Calculated properties

Ag₃GeF₇ (R3m), uniaxial [112̄0] strain of +3%
functional: r2SCAN meta-GGA
remark: doubtful
hole eff. mass (directional harmonic avg.): 6.253 mₑ

orthorhombic InS
functional: DFT-LDA
hole eff. mass (directional harmonic avg.): 0.322 mₑ
modulus of rigidity (Hill average): 22.02 GPa
polycrystalline Young's modulus (Hill): 56.44 GPa
Voigt-Reuss-Hill Poisson ratio ν_VRH: 0.282
polycrystalline longitudinal sound velocity: 3.630 km/s